Simulation summary

## Ga3Zn4MgBa2 in No. 115
r2SCAN results
formation energy: -0.33 eV/atom

## HfSc4P5 in No. 71
r2SCAN results
formation energy: -1.66 eV/atom

## Zr3TiN4 in R-3m
r2SCAN results
states at the Fermi level per eV per atom of its element (Zr 4d): 0.46
states at the Fermi level per eV per atom of its element (Ti 3d): 0.84
states at the Fermi level per eV per atom of its element (N 2p): 0.11

## RuCo3Sc2 in No. 166
r2SCAN results
width of hyperbolic range: 0.00 eV
mean interband ε2 from 800 to 2500 nm: 46